Simulation summary

r²SCAN gives the wurtzite InP (11-20) surface [P63mc] (film thickness 4.2 Å) an EA of 3.5 eV. Experimentally, InP (F-43m) has an electron affinity of 4.4 eV (300 K).